Task: estimate the DFT (r2SCAN) result for MgTiNiRh (F-43m) (remark: elastically unstable).
Answer: 11 component of the elastic stiffness tensor in Voigt notation 151 GPa, 12 component of the elastic stiffness tensor in Voigt notation 155 GPa and 44 component of the elastic stiffness tensor in Voigt notation 75.5 GPa